Computed values

hydrolytic cleavage of the silicon–oxygen bond of the SiO<sub>2</sub> model compound Si(OSiH<sub>3</sub>)F<sub>2</sub>-OSiH<sub>3</sub> by H<sub>3</sub>O⁺ in aqueous acid (with 2 extra explicit water molecules and 1 M etchant, via an associative route other than the lowest route identified) was studied in LC-ωPBE-D3(BJ)/SMD//B3LYP-D4 (remark: this method missed its lab check; probably too high, as the hydronium must stay beside the bond), where its overall free-energy barrier ΔG‡ (25 °C, largest climb from the reactants or any earlier minimum) equals 83.2 kJ mol⁻¹. the aqueous cleavage of the Ga-N bond of GaF2(H2O)-NHGa(OH)2(H2O) (a cluster model of GaN) by F⁻ (3 further explicit waters, etchant at 1 mol/L, a path on which the metal first binds the new group) was studied in PBE0-D3(BJ)/SMD//B3LYP-D4 (remark: this method missed its lab check; the metal has fewer neighbors than in many solids, so may react far more easily than its film; the metal may hold too few waters; ωB97M-V's barriers on metals are below measured ones; forms with a further bridge, which can be much lower, were left out), where its overall free-energy barrier ΔG‡ (25 °C, largest climb from the reactants or any earlier minimum) equals 49.0 kJ mol⁻¹ and its log10 of the Eyring rate constant per bond (s⁻¹) at 25 °C and 1 M etchant equals 4.2. the aqueous oxidation of the Si-H bond of Si(OSiH<sub>3</sub>)(SiH<sub>3</sub>)<sub>2</sub>-H (a cluster model of silicon's native oxide) by H<sub>2</sub>O<sub>2</sub> with NH<sub>3</sub> (extra explicit H2O: 3, etchant: 1 M and preassociated, oxidation: multistep) was studied in PBE0-D3(BJ)/SMD//B3LYP-D4 (remark: this method missed its lab check), where its overall free-energy barrier ΔG‡ (25 °C, largest climb from the reactants or any earlier minimum) equals 65.8 kJ mol⁻¹ and its per-bond log10 TST rate (rate in s⁻¹) for 1 M preassociated etchant at T = 25 °C equals 1.3. the HfF<sub>3</sub>-NHHf(OH)<sub>3</sub> + HF/H<sub>3</sub>O⁺ reaction (aq, Hf–N cleavage, cluster model of oxidized Hf nitride surface) (3 extra explicit H2O, [preassociated etchant] = 1 M, via initial coordination of the entering group to the metal) was studied in PBE0-D3(BJ)/SMD//B3LYP-D4 (remark: this method missed its lab check; the metal has fewer neighbors than in many solids, so may react far more easily than its film; the metal may hold too few waters; ωB97M-V's barriers on metals are below measured ones; forms with a further bridge, which can be much lower, were left out), where its overall free-energy barrier ΔG‡ (25 °C, largest climb from the reactants or any earlier minimum) equals 54.6 kJ mol⁻¹ and its per-bond log10 TST rate (rate in s⁻¹) for 1 M preassociated etchant at T = 25 °C equals 3.2. Within ωB97M-V/C-PCM//B3LYP-D4, the aqueous cleavage of the Si-O bond of Si(OSiH3)2F-OSiH3 (a cluster model of SiO2) by acetic acid (3 further explicit waters, etchant at 1 mol/L, associative path) (remark: this method missed its lab check) is found to have an overall free-energy barrier ΔG‡ (25 °C, largest climb from the reactants or any earlier minimum) of 80.7 kJ mol⁻¹ and a log10 of the Eyring rate constant per bond (s⁻¹) at 25 °C and 1 M etchant of -1.4. Within ωB97M-V/C-PCM//B3LYP-D4, the Ge-Ge bond of GeH(GeH<sub>3</sub>)<sub>2</sub>-GeH<sub>3</sub>, a cluster model of Ge, cleaved in water by acid hydrolysis with H<sub>3</sub>O⁺ (reactants plus 3 explicit H2O, etchant conc. 1 M, dissociative mechanism) (remark: this method missed its lab check; ωB97M-V's barriers for Ge and SiGe are far above those from measured etch rates) is found to have an overall free-energy barrier ΔG‡ (25 °C, largest climb from the reactants or any earlier minimum) of 210.7 kJ mol⁻¹ and a log10 of the Eyring rate constant per bond (s⁻¹) at 25 °C and 1 M etchant of -24.1. the aqueous cleavage of the Zr-O bond of Zr(OH)3-OZr(OH)3 (a cluster model of ZrO2) by acid hydrolysis with H3O⁺ (no further explicit waters, etchant at 1 mol/L, hydrolysis) was studied in LC-ωPBE-D3(BJ)/SMD//B3LYP-D4 (remark: this method missed its lab check; the metal has fewer neighbors than in many solids, so may react far more easily than its film; the metal may hold too few waters; with so few waters the barrier may be far off; ωB97M-V's barriers on metals are below measured ones; forms with a further bridge, which can be much lower, were left out), where its overall free-energy barrier ΔG‡ (25 °C, largest climb from the reactants or any earlier minimum) equals 57.7 kJ mol⁻¹ and its log10 of the Eyring rate constant per bond (s⁻¹) at 25 °C and 1 M etchant equals 2.7. Within ωB97M-V/C-PCM//B3LYP-D4, oxidation of the Si-Si bond of cluster-model silicon, SiH<sub>3</sub>-SiH<sub>3</sub>, by H<sub>2</sub>O<sub>2</sub> in water (6 extra explicit H2O, [etchant] = 1 M, one-step oxidation, not the lowest path found) (remark: this method missed its lab check) is found to have an overall free-energy barrier ΔG‡ (25 °C, largest climb from the reactants or any earlier minimum) of 140.1 kJ mol⁻¹. Within ωB97M-V/C-PCM//B3LYP-D4, the aqueous cleavage of the Ga-O bond of Ga(OH)2(H2O)-OIn(OH)2(H2O) (a cluster model of an oxide of In, Ga, Zn or Sn, such as IGZO or ITO) by F⁻ (3 additional explicit water molecules, 1 M etchant, pathway in which the metal first binds the incoming group) (remark: this method missed its lab check; the metal has fewer neighbors than in many solids, so may react far more easily than its film; the metal may hold too few waters; ωB97M-V's barriers on metals are below measured ones; forms with a further bridge, which can be much lower, were left out) is found to have an overall free-energy barrier ΔG‡ (25 °C, largest climb from the reactants or any earlier minimum) of 27.0 kJ mol⁻¹. Within ωB97M-V/C-PCM//B3LYP-D4, the aqueous oxidation of the Si-Si bond of Si(OH)3-SiH2CH3 (a cluster model of carbon-doped silicon) by HO2⁻ (extra explicit H2O: 3, etchant: 1 mol/L, reaction type: multistep oxidation) (remark: this method missed its lab check) is found to have an overall free-energy barrier ΔG‡ (25 °C, largest climb from the reactants or any earlier minimum) of 37.4 kJ mol⁻¹ and a log10 of the Eyring rate constant per bond (s⁻¹) at 25 °C and 1 M etchant of 6.2. Within ωB97M-V/SMD//B3LYP-D4, Si–Ge oxidation by H<sub>2</sub>SO<sub>5</sub>(aq) in SiGe modeled as the Si(GeH<sub>3</sub>)(OH)<sub>2</sub>-GeH<sub>3</sub> cluster (extra explicit H2O: 3, etchant: 1 M and preassociated, oxidation: multistep) (remark: this method missed its lab check; ωB97M-V's barriers for Ge and SiGe are far above those from measured etch rates) is found to have an overall free-energy barrier ΔG‡ (25 °C, largest climb from the reactants or any earlier minimum) of 78.9 kJ mol⁻¹ and a per-bond log10 TST rate (rate in s⁻¹) for 1 M preassociated etchant at T = 25 °C of -1.0. Si–N bond cleavage in the silicon nitride cluster model SiH(OH)<sub>2</sub>-NHSiH<sub>3</sub> by HF with HCl in aqueous solution (associative mechanism, 3 additional explicit waters, preformed etchant complex at 1 mol/L) was studied in LC-ωPBE-D3(BJ)/SMD//B3LYP-D4 (remark: this method missed its lab check; ωB97M-V's Si-N barriers are far below those from measured etch rates), where its overall free-energy barrier ΔG‡ (25 °C, largest climb from the reactants or any earlier minimum) equals 27.0 kJ mol⁻¹ and its per-bond log10 TST rate (rate in s⁻¹) for 1 M preassociated etchant at T = 25 °C equals 8.1. Within ωB97M-V/SMD//B3LYP-D4, the aqueous cleavage of the Si-N bond of Si(NH2)3-NH2 (a cluster model of silicon nitride) by water (6 further explicit waters, in pure water, associative path) (remark: this method missed its lab check; ωB97M-V's Si-N barriers are far below those from measured etch rates) is found to have an overall free-energy barrier ΔG‡ (25 °C, largest climb from the reactants or any earlier minimum) of 71.0 kJ mol⁻¹ and a log10 of the reaction rate per bond in 1/s from the Eyring equation for pure water at 25 °C of 0.4. aqueous-phase Ge–O bond scission by F⁻ in the Ge(OH)<sub>3</sub>-OSiH<sub>3</sub> model cluster for the oxide of SiGe (6 added explicit waters, c(etchant) = 1 mol/L, along the associative path) was studied in ωB97M-V/SMD//B3LYP-D4 (remark: this method missed its lab check), where its overall free-energy barrier ΔG‡ (25 °C, largest climb from the reactants or any earlier minimum) equals 53.6 kJ mol⁻¹, its log10 of the Eyring rate constant per bond (s⁻¹) at 25 °C and 1 M etchant equals 3.4 and its log k<sub>2</sub> (Eyring, per bond, k<sub>2</sub> in M⁻¹ s⁻¹, 25 °C, infinite dilution) equals 4.1. Within DLPNO-CCSD(T)/CBS//B3LYP-D4 plus ωB97M-V/SMD solvation, Si-Si bond cleavage in SiH<sub>2</sub>(SiH<sub>3</sub>)-SiH<sub>3</sub> (a cluster model of silicon) by OH⁻ in aqueous solution (2 added explicit waters, c(etchant) = 1 mol/L, along the associative path) (remark: this method missed its lab check) is found to have an overall free-energy barrier ΔG‡ (25 °C, largest climb from the reactants or any earlier minimum) of 43.8 kJ mol⁻¹ and a log10 of the Eyring rate constant per bond (s⁻¹) at 25 °C and 1 M etchant of 5.1. the aqueous oxidation of the Si-Si bond of Si(SiH3)F2-SiH3 (a cluster model of silicon) by H2O2 (4 further explicit waters, etchant at 1 mol/L, multistep oxidation) was studied in PBE0-D3(BJ)/SMD//B3LYP-D4 (remark: this method missed its lab check), where its overall free-energy barrier ΔG‡ (25 °C, largest climb from the reactants or any earlier minimum) equals 45.7 kJ mol⁻¹ and its log10 of the Eyring rate constant per bond (s⁻¹) at 25 °C and 1 M etchant equals 4.8. Within ωB97M-V/C-PCM//B3LYP-D4, cleavage of the Sn–O bond of SnF<sub>3</sub>–OSi(OH)<sub>3</sub>, a molecular model of tin silicate, by H<sub>2</sub>O<sub>2</sub> in aqueous solution with retention of the O–O linkage (3 additional explicit water molecules, 1 M etchant, pathway in which the metal first binds the incoming group) (remark: this method missed its lab check; the metal has fewer neighbors than in many solids, so may react far more easily than its film; the metal may hold too few waters; ωB97M-V's barriers on metals are below measured ones; forms with a further bridge, which can be much lower, were left out) is found to have an overall free-energy barrier ΔG‡ (25 °C, largest climb from the reactants or any earlier minimum) of 57.1 kJ mol⁻¹ and a log10 of the Eyring rate constant per bond (s⁻¹) at 25 °C and 1 M etchant of 2.8. the Ge-O bond-breaking reaction in wet etching of Ge silicate by aqueous HF (cluster model GeF<sub>3</sub>-OSi(OH)<sub>3</sub>) (3 added explicit waters, c(etchant) = 1 mol/L, along the associative path) was studied in PBE0-D3(BJ)/SMD//B3LYP-D4 (remark: this method missed its lab check), where its overall free-energy barrier ΔG‡ (25 °C, largest climb from the reactants or any earlier minimum) equals 38.7 kJ mol⁻¹ and its log10 of the Eyring rate constant per bond (s⁻¹) at 25 °C and 1 M etchant equals 6.0. the cleavage of the Si–O bond by NH<sub>3</sub> in water for the Si(OSiH<sub>3</sub>)<sub>3</sub>-OH cluster model of SiO<sub>2</sub> (with 3 extra explicit water molecules and 1 M etchant, via an associative route other than the lowest route identified) was studied in LC-ωPBE-D3(BJ)/SMD//B3LYP-D4 (remark: this method missed its lab check), where its overall free-energy barrier ΔG‡ (25 °C, largest climb from the reactants or any earlier minimum) equals 131.1 kJ mol⁻¹. Within PBE0-D3(BJ)/SMD//B3LYP-D4, the cleavage of the Si–O bond by aqueous HF<sub>2</sub>⁻ in the Si(OH)<sub>2</sub>F-OSiH<sub>3</sub> cluster model of SiO<sub>2</sub> (6 added explicit waters, c(etchant) = 1 mol/L, along the associative path) (remark: this method missed its lab check) is found to have an overall free-energy barrier ΔG‡ (25 °C, largest climb from the reactants or any earlier minimum) of 37.5 kJ mol⁻¹ and a log10 of the Eyring rate constant per bond (s⁻¹) at 25 °C and 1 M etchant of 6.2. F⁻ cleavage of Si-C in SiF<sub>3</sub>-CH<sub>2</sub>OH(aq), a cluster model of a low-κ film as made or after plasma (3 added explicit waters, c(etchant) = 1 mol/L, along the associative path) was studied in ωB97M-V/C-PCM//B3LYP-D4 (remark: this method missed its lab check), where its overall free-energy barrier ΔG‡ (25 °C, largest climb from the reactants or any earlier minimum) equals 121.7 kJ mol⁻¹ and its log10 of the Eyring rate constant per bond (s⁻¹) at 25 °C and 1 M etchant equals -8.5. the aqueous cleavage of the Si-O bond of Si(OSiH3)(OH)2-OSiH3 (a cluster model of SiO2) by OH⁻ (2 further explicit waters, etchant at 1 mol/L, associative path) was studied in PBE0-D3(BJ)/SMD//B3LYP-D4 (remark: this method missed its lab check), where its overall free-energy barrier ΔG‡ (25 °C, largest climb from the reactants or any earlier minimum) equals 61.4 kJ mol⁻¹ and its log10 of the Eyring rate constant per bond (s⁻¹) at 25 °C and 1 M etchant equals 2.0. the cleavage of the Si–O bond by aqueous F⁻ in the SiF<sub>3</sub>-OSiH<sub>3</sub> cluster model of SiO<sub>2</sub> (with 3 extra explicit water molecules and 1 M etchant, via an associative route other than the lowest route identified) was studied in LC-ωPBE-D3(BJ)/SMD//B3LYP-D4 (remark: this method missed its lab check; rough, as a constrained structure stands in for a saddle), where its overall free-energy barrier ΔG‡ (25 °C, largest climb from the reactants or any earlier minimum) equals 39.1 kJ mol⁻¹. Within LC-ωPBE-D3(BJ)/SMD//B3LYP-D4, aqueous HF-mediated cleavage of B-O in [B(OH)<sub>3</sub>-OSiH<sub>3</sub>]⁻, a cluster mimicking borosilicate glass (reactants plus 3 explicit H2O, etchant conc. 1 M, dissociative mechanism) (remark: this method missed its lab check) is found to have an overall free-energy barrier ΔG‡ (25 °C, largest climb from the reactants or any earlier minimum) of 36.7 kJ mol⁻¹ and a log10 of the Eyring rate constant per bond (s⁻¹) at 25 °C and 1 M etchant of 6.4.